Computed values

Task: estimate the rev-vdW-DF2 result for the transfer of one hydrogen atom from CH₃OH* to the surface, leaving CH₂OH*, on Rh(111) initially covered with 1.9 EtCp groups/nm² (A = 1.57 nm²) (remark: not checked against measurements).
Answer: reaction energy E_rxn, non-interacting separate adsorbates -0.04 eV